First-principles data

A Ti atom (bonded to 4 N at 1.98 to 2.13 Å; 3.5 Å from the defect's centre; in the electrode's outer plane) at Al on N's site (2.6 Å into the amorphous HfO2 from the electrode's outer plane) in a stack of TiN(001)/a-HfO2/TiN(001) stack was studied in LAK ΔSCF on r2SCAN geometries (remark: atoms' shifts narrowly missed their lab check; one small model of the interface; the stack has a lower, rebuilt form; includes a wider rearrangement of the stack; atoms move off their sites), where its Ti 2p BE shift vs. the same atom without the defect equals -0.67 eV.

Within HSE06 ΔSCF on r2SCAN geometries, a magnesium dopant on a titanium site in anatase (titanium dioxide) (charge 0, atom: Ti with 6 O at 1.78 to 2.03 Å, 3.2 Å from the defect) (remark: such values missed their lab check, which had only other elements; metastable, as the same atoms form a lower defect) is found to have a change in titanium 2p binding energy from its perfect-crystal value of -0.30 eV.